{"formula": "trigonal SrAgCu2Sb2", "sg": "#164", "xc": "r²SCAN", "density of states within about 0.4 eV of the Fermi energy [states/eV per atom]": 0.397}